Computed values

vdW-DF2 gives H2Se adsorbed on bare Cu(111) (coverage 1.14 per nm², intact) a shortest bond from adsorbate Se to surface Cu of 2.84 Å.